Formula, Space group, System, Method, Remark, Result
gas-phase dissociative ionization e⁻ + GaF3(NCMe) → GaF2(NCMe) + F⁺ + 2 e⁻, -, NCMe: acetonitrile, B2GP-PLYP-D3(BJ)//ωB97X-D3(BJ), not checked against measurements, thermochemical onset at 0 K 23.04 eV
van der Waals stack of 6 MoSe2 monolayers arranged as AbA/BcB/AbA/BcB/AbA/BcB, -, "sites lettered from the bottom, anions in capitals", LDA, not checked against measurements, interlayer spacing between layers 1 and 2 from the bottom (nearest atomic planes) 3.037 Å; interlayer spacing between layers 2 and 3 from the bottom (nearest atomic planes) 3.048 Å; interlayer spacing between layers 3 and 4 from the bottom (nearest atomic planes) 3.050 Å; interlayer spacing between layers 4 and 5 from the bottom (nearest atomic planes) 3.049 Å; interlayer spacing between layers 5 and 6 from the bottom (nearest atomic planes) 3.040 Å
non-crystalline In2O3, -, "In atom (with a share of the trapped electrons; neighbours O at 2.08, 2.13, 2.17 and 2.59 Å; nearest metal In at 2.89 Å; 1.43 Å from the defect) at an O vacancy holding one H (charge -1; as H on metal; the missing O was bonded to 3 In; nearest metals In at 1.4 Å, In at 1.9 Å, In at 2.3 Å, In at 3.1 Å and In at 3.8 Å)", r2SCAN, "not checked against measurements; a learned potential made the glass; metals trap two of the electrons, and in HSE06 such forms are almost never as stable as charge +1; without the cell's charged background, about 0.2 eV higher per unit of positive charge; with the core hole its sign may differ", "initial-state In 1s core-level binding energy shift relative to the In average in the defect-free film 0.46 eV; In 1s BE shift (initial state only, same atom, defective minus pristine) 0.25 eV"
"hydroxylated monoclinic HfO2(-111), with 2.3 terminal OH and 2.3 bridging OH per nm²", -, "O atom (in C6H17HfN2O; bonded to H and Hf, and to Hf of the surface) of the adsorbed product of the step O-Hf(NEtMe)3* + H2O → O-Hf(NEtMe)2(OH)* + HNEtMe (earlier: Hf(NEtMe)4 binds at O-H and loses NEtMe as HNEtMe), coverage 0.76 per nm²", r²SCAN+rVV10, the product may have lower forms, O–H bond length 0.96 Å; O–Hf bond length 2.08 Å; interatomic distance of the O-Hf bond (adsorbate to substrate) 2.17 Å; height relative to the topmost heavy atom of the surface before adsorption 0.5 Å
the gas-phase ligand exchange Si(CH3)3(N(CH3)2) + AlH3 → SiH(CH3)3 + AlH2(N(CH3)2), -, -, PBE0-D3(BJ)//ωB97X-D3(BJ), not checked against measurements, ΔrH(298 K) -43.8 kJ/mol
"gaseous (2,4-dimethylpentadienyl)(ethylcyclopentadienyl)ruthenium (Ru(EtCp)(dmpd))", -, "C atom (bonded to H, 2 C and Ru; C-C 1.43 Å, C-Ru 2.22 Å; one of 2 alike), isolated molecule", RPBE ΔSCF on r²SCAN+rVV10 geometries, "its lab check passed, but lacked some of these elements", "C 1s binding energy (referenced to the vacuum level, calibrated to one measured line) 289.72 eV; C 1s XPS peak shift in binding energy, referenced to C with 4 bonded H neighbours in CH4 vapour -1.12 eV"
tetragonal (P42/nmc) ZrO2 with N on 1.56% of the anion sites and F on 1.56% of the anion sites, -, "stress-free, Zr32O62NF cell", LDA, not checked against measurements, smallest pseudocubic lattice constant 5.036 Å; intermediate pseudocubic lattice parameter 5.036 Å; pseudocubic long-axis length 5.113 Å
Ta2N, P-31m, "Co impurity, rich limits set by the pure elements or spontaneous vacancies, ignoring other compounds", r2SCAN, not checked against measurements, "activation energy for interstitial diffusion at equilibrium under Ta-rich conditions, referenced to the most stable site 3.35 eV; activation energy for interstitial diffusion at equilibrium under N-rich conditions, referenced to the most stable site 4.90 eV"
adsorbate-free β-Si3N4(0001), -, "W atom (in F4W; bonded to 4 F, and to N of the surface) of reacted WF6 (split into F4W (on N and Si) and 2 × F (on Si)), coverage 0.67 per nm²", PBEsol ΔSCF on r²SCAN+rVV10 geometries, "its lab check passed, but had no case like this; the surface is metastable, as it has a lower form; its calibration, in a metal, may not carry over; other products may be lower; less sure, as electrons probably drifted into a level that the hole pulls down; functionals disagree widely; less sure for a transition metal in a compound", W 4f7/2 XPS peak position on a binding-energy scale zeroed at the adsorbate-free surface's vacuum level and calibrated with one measured line 41.24 eV
"cation-anion co-doped bulk Al0.75Sc0.25N in the graphite-like hexagonal phase (sheets held planar, Mg replacing 2.08% of cations and O replacing 2.08% of anions)", -, "stress-free, one quasi-random Al35Sc12MgN47O cell", LDA, not checked against measurements, a lattice parameter 3.378 Å; c-axis length 4.203 Å
TiSi2, Fddd, "niobium substitutional on titanium, rich limits set by the pure elements or spontaneous vacancies, ignoring other compounds", r2SCAN, not checked against measurements, heat of solution of bulk niobium at the Ti-rich limit -0.08 eV; heat of solution of bulk niobium at the Si-rich limit -1.67 eV
non-crystalline In-Zn oxide of metal composition In:Zn = 1:2, -, "In atom (bonded to 5 O; 3.91 Å from the defect) (the higher in coupling of 2 such) at an O vacancy (charge 0; the missing O was bonded to 2 In and 3 Zn; nearest metals Zn at 2.0 Å, In at 2.0 Å, Zn at 2.1 Å, In at 2.2 Å and Zn at 2.5 Å)", LAK on r²SCAN geometries, "such values missed their lab check, which had only other elements; a learned potential made the glass; it may ionize in a larger cell", ¹¹⁵In NMR quadrupolar coupling parameter C_Q 173 MHz
non-crystalline In-Ga oxide of metal composition In:Ga = 1:1, -, "Ga atom (bonded to 4 O; 3.56 Å from the defect) at interstitial H (charge -1; as a hydroxyl; nearest metals Ga at 2.4 Å, In at 2.6 Å, Ga at 2.9 Å, Ga at 3.0 Å and Ga at 3.1 Å)", HSE06 on r²SCAN geometries, "such values missed their lab check; a learned potential made the glass; metals trap two of the electrons, and in HSE06 such forms are almost never as stable as charge +1; includes a lasting rearrangement of the glass", NQCC C_Q for Ga-71 16.7 MHz
"SiN:H (amorphous, H content 20 at.%, model Si44N62H26)", -, "one NO molecule, at one cell's bottleneck, in a ring of 9 Si and 9 N atoms, centred 1.69 Å from the nearest atom of the undisturbed glass, closest contact O to H 1.93 Å", r²SCAN+rVV10, "not checked against measurements; the glass is a bond-switching model; the search can miss sites where the gas takes an electron or reacts; for the intact gas, which may also react with the glass; a lower site may be missing", "percolation barrier for diffusion through the glass, measured from the deepest site 0.96 eV"
transition state for the gas-phase ligand-exchange reaction MoOCl4 + AlH(CH3)2 → MoH(O)Cl3 + Al(CH3)2Cl, -, "singlet path, step 2 of 2", ωB97X-D3(BJ), -, separation of the aluminum and chlorine atoms between which the reaction forms a bond 2.18 Å; Al–Cl Mayer BO (bond made in the reaction) 0.86
P21/c monoclinic phase of Hf0.5Zr0.5O2 with Ba dopants at 3.12% of cation sites and charge-neutralizing O vacancies at 1.56% of sites, -, "clamped to the polar phase's (001) plane at -2% biaxial strain, in its own lowest orientation, one quasi-random Zr16Hf15BaO63 cell", r²SCAN+rVV10, not checked against measurements, "orientationally averaged static dielectric constant, clamped cell 18.0; static κ normal to the film at fixed strain, long axis out-of-plane, 2-fold axis in-plane 15.8; orientationally averaged ε∞ 4.77; lowest principal clamped static permittivity ε^S 15.3; intermediate principal value of the clamped static dielectric tensor 19.1; maximum principal value of the clamped static dielectric tensor (constant strain) 19.6"
reduced-density amorphous InGaZnO4 (ρ = 5.24 g cm⁻³), -, "random O atom, defect-free", LAK with a full core hole on r²SCAN geometries, such values missed their lab check; a learned potential made the glass, "E_centroid (O K-edge XAS, 528–548 eV, 1 eV broadening, calibrated to expt. ZnO peak, avg. of the 3 sites bonded to 2 Ga + 1 Zn) 538.67 eV; E_centroid (O K-edge XAS, 528–548 eV, 1 eV broadening, calibrated to expt. ZnO peak, avg. of the 3 sites bonded to 2 In + 2 Zn) 538.39 eV; E_centroid (O K-edge XAS, 528–548 eV, 1 eV broadening, calibrated to expt. ZnO peak, avg. of the 3 sites bonded to 1 In + 2 Ga) 538.39 eV; mean O K-edge centroid energy for O bonded to 1 In, 1 Ga and 1 Zn (8 sites, 528–548 eV window, 1 eV broadening, calibrated against the experimental ZnO peak) 538.36 eV"
amorphous phase of In-Ga-Zn-O with 1:2:1 cation stoichiometry, -, "O atom (bonded to 3 Ga; 3.01 Å from the defect) at interstitial H (charge -1; as H on metal; nearest metals In at 1.8 Å, In at 2.6 Å, In at 3.2 Å, In at 3.4 Å and Ga at 3.4 Å)", HSE06 on r²SCAN geometries, such values missed their lab check; a learned potential made the glass; usually not the lowest form at this charge, C_Q (e²qQ/h) of ¹⁷O 6.20 MHz
substitutional B at a lattice site 2.3 Å below the stepped Mo(321) surface, -, B relaxes off the site, RPBE on rescaled rev-vdW-DF2 geometries, the same calculation in rev-vdW-DF2 missed its lab check on pure metals, substitution energy E_sub with BH3 gas minus 3/2 H2 as the B reservoir and solid Mo as the Mo reservoir 0.07 eV; segregation energy relative to the equivalent site 4.0 Å below the surface (negative if this site is favored) -1.08 eV
one Cu adatom on 0.25 ML N/Co(0001), -, -, transition-state theory on RPBE, not checked against measurements; the added element's arrangement is assumed, hopping rate per path in the easiest direction at 25 °C 3.6e+10 s⁻¹; hopping rate per path in the easiest direction at 100 °C 8.9e+10 s⁻¹
[GaCl4]⁻(aq), -, "tetrahedral, singlet", B3LYP-D4/C-PCM with no outer waters, -, ZPE correction 11.9 kJ/mol; harmonic symmetric stretching wavenumber νs(Ga–ligand) 325 1/cm; coordination number of gallium 4
clean Ru(0001), -, "reaction HfCp(NMe2)3 → Hf(C5H5)(NMe2)2* + NMe2* (HfCp(NMe2)3 = (cyclopentadienyl)tris(dimethylamido)hafnium) at a full inhibitor layer of acetylacetone (enol) (bound by Hacac → C5H7O2* + ½ H2; 2.5 per nm²), less one molecule per cell,, 1.57 nm² cell", rev-vdW-DF2//r²SCAN+rVV10, "not checked against measurements; from a constrained structure, not a true saddle", "ETS relative to the separated reactants 0.76 eV; barrier height measured from the adsorbed state 1.70 eV; transition-state destabilization by the inhibitor (positive if raised), inhibited minus uninhibited surface at their respective best sites 2.54 eV"
α-CaF2, -, arsenic substitutional on fluorine, HSE06, a charge may not be stable; the host's gap may be too narrow, transition level ε(2+/+) measured from the VBM 5.23 eV; transition level ε(2+/+) measured down from the CBM 4.22 eV; transition level ε(+/0) measured from the VBM 5.37 eV; transition level ε(+/0) measured down from the CBM 4.08 eV
aqueous hydrolysis of the silicon model compound SiH2(OH)-Si(OH)3 at the Si-Si bond, -, "3 further explicit waters, in pure water, associative path", LC-ωPBE-D3(BJ)/SMD//B3LYP-D4, this method missed its lab check, "free energy of activation ΔG_act (25 °C, max. rise from reactants or any prior minimum) 126.4 kJ/mol; log10 k (Eyring, per bond, k in s⁻¹, 25 °C, pure water) -9.3"